{"compound": "T′-La2CuO4", "space_group": "I4/mmm", "system": "ion: O, by: vacancy, directions: 3", "method": "r2SCAN+U (on a learned potential's structures, which DFT didn't relax again where its forces were small, with any size correction from that potential's own relaxations)", "3D O vacancy migration barrier [eV]": 1.80}
{"compound": "perovskite UKO3", "method": "r2SCAN (on a learned potential's structures, which DFT didn't relax again where its forces were small, with any size correction from that potential's own relaxations)", "3D O vacancy migration barrier [eV]": 0.93}
{"compound": "hexagonal lanthanum oxide", "space_group": "P-3m1", "system": "ion: O, by: vacancy, directions: 3", "method": "r2SCAN (on a learned potential's structures, which DFT didn't relax again where its forces were small, with any size correction from that potential's own relaxations)", "3D O vacancy migration barrier [eV]": 0.77}
{"compound": "pyrochlore lanthanum dititanate", "space_group": "Fd-3m", "system": "ion: O, by: vacancy, directions: 3", "method": "r2SCAN+U (on a learned potential's structures, which DFT didn't relax again where its forces were small, with any size correction from that potential's own relaxations)", "3D O vacancy migration barrier [eV]": 0.39}
{"compound": "cubic Cu3CaO4", "space_group": "Pm-3n", "system": "ion: O, by: vacancy, directions: 3", "method": "r2SCAN+U (on a learned potential's structures, which DFT didn't relax again where its forces were small, with any size correction from that potential's own relaxations)", "3D O vacancy migration barrier [eV]": 0.59}
{"compound": "orthorhombic Cu2La2O5", "space_group": "Pbam", "method": "r2SCAN+U (on a learned potential's structures, which DFT didn't relax again where its forces were small, with any size correction from that potential's own relaxations)", "remark": "here with no correction for the supercell's size", "3D O vacancy migration barrier [eV]": 0.77}